Computed values

## 2H-stacked MoS2 (P63/mmc) in which rhenium substitutes for 3.12% of the molybdenum atoms (impurity density 5.8×10²⁰ cm⁻³), bulk layered crystal, periodic array of neutral dopants, at the undoped r2SCAN+rVV10 lattice, no spin-orbit coupling
LAK on r2SCAN+rVV10 geometries results
remark: not checked against measurements
calculated undoped band-gap energy Eg0: 1.080 eV

## AlN (P63mc) at a doping level of 3.0×10²¹ cm⁻³ (6.25% substitution of N by Se), periodic array of neutral dopants, at the undoped r2SCAN lattice, no spin-orbit coupling
TASK on r2SCAN geometries results
remark: not checked against measurements
calculated undoped band-gap energy Eg0: 5.876 eV

## Zn2SnO4 (P4122) with Ce replacing 12.5% of the Zn atoms, i.e. 3.1×10²¹ Ce atoms per cm³, periodic array of neutral dopants, site beside 4 O, at the undoped r2SCAN lattice, no spin-orbit coupling
LAK on r2SCAN geometries results
remark: not checked against measurements
calculated undoped band-gap energy Eg0: 2.266 eV

## InAlP2 in the P-4m2 structure with 3.12% substitution of Al by Mg (3.4×10²⁰ cm⁻³), ordered alloy, periodic array of neutral dopants, at the undoped r2SCAN lattice, no spin-orbit coupling
LAK on r2SCAN geometries results
remark: not checked against measurements
calculated undoped band-gap energy Eg0: 2.322 eV